Computed values

compound & space group & case & theory & remark & energy relative to the rutile structure [meV/atom] \\
\hline
tetragonal germanium dioxide & - & started as Pnnm & PBE+D3 & - & 0.000 \\
rutile magnesium fluoride & - & started as Pnnm & GGA-PBE & doubtful: it includes the strain energy of another functional's geometry & -0.06 \\
orthorhombic magnesium hydride (MgH$_{2}$) & Pnma & - & vdW-DF & - & 130.2 \\